Computed values

- Mn3W2MoNb3Ta3 [Imm2]: MACE-MPA-0 (machine-learned potential) bulk modulus 263 GPa
- NiHfAs [P63/mmc]: PET-OMat-S (machine-learned potential) bulk modulus 160 GPa
- MoSc2O6 [I-42m]: PET-OMat-S (machine-learned potential) bulk modulus 142 GPa
- ordered Li3As0.5P0.5 [P-3m1], 2/2 SL: PBEsol bulk modulus 39 GPa
- Ga3MgCa [I-4m2]: PET-OMat-S (machine-learned potential) bulk modulus 48 GPa
- SnHf5Se12 [F222]: PET-OMat-S (machine-learned potential) bulk modulus 41 GPa
- BaGe2Sn3 [P6/mmm]: SevenNet-0 (machine-learned potential) bulk modulus 40 GPa
- Ru2LaMgGe2 [P4mm]: PBEsol bulk modulus 96 GPa
- Hg4Mg2Se5S [Cm]: PET-OMAD-S (machine-learned potential) bulk modulus 50 GPa
- SrH2PbO2Cl2 [Cm]: HSE03 bulk modulus 27 GPa
- Fr2Se3 [Cmc21]: PET-MAD-S 1.6+D3(BJ) (machine-learned potential) bulk modulus 11 GPa
- VNb2WC4 [Pmm2]: PBEsol bulk modulus 313 GPa
- Al2RuRh [Fm-3m]: LDA bulk modulus 231 GPa
- ordered Sr0.5Ca0.5SO4 [R-3]: SevenNet-0 (machine-learned potential) bulk modulus 52 GPa
- Cu4SnPbTe6 [Cm]: HSE06 bulk modulus 46 GPa
- AuGeSb [P3m1]: HSE06 bulk modulus 80 GPa
- InGaAl2Sb4 [P-42m]: LDA bulk modulus 54 GPa
- CoGe2 [Fm-3m]: PBEsol bulk modulus 143 GPa
- Pb2H2O2ClBr [P3m1]: SevenNet-0 (machine-learned potential) bulk modulus 34 GPa
- CaSrGaSi [Amm2]: PET-MAD-S 1.6 (machine-learned potential) bulk modulus 41 GPa
- ordered GeS0.25Se0.25Te0.5 [R3m]: rev-vdW-DF2 bulk modulus 38 GPa
- BiLaCs2S4 [P2/m]: PBEsol bulk modulus 41 GPa
- Ga2AuAgSe4 [I-4]: PET-OMat-S (machine-learned potential) bulk modulus 54 GPa
- LuNaCs2I6 [Fm-3m]: PET-MAD-S 1.6+D3(BJ) (machine-learned potential) bulk modulus 15 GPa